Calculated properties

At the WC level, hexagonal La<sub>2</sub>O<sub>3</sub> (-3.6% uniaxial strain along [0001]) shows a hole mass (harmonic mean over directions) of 1.633 m_e.
According to r2SCAN, Zn<sub>2</sub>CaAs<sub>2</sub> in P-3m1 (at 4 GPa) has a mean electron mass of 0.30 electron masses.